Computed values

With GGA-PBEsol, we obtain for TiIrSi (Pnma) (at 15 GPa) a DOS near E<sub>F</sub> (about ±0.4 eV) of 0.608 states/eV per atom. Calculations on La<sub>2</sub>YBiTe<sub>2</sub> (Imm2) (-1.2% uniaxial strain along [001]) with r2SCAN meta-GGA yield a distance from Te to its farthest first-shell neighbor of 3.274 Å and an average Poisson strain of 0.430 %.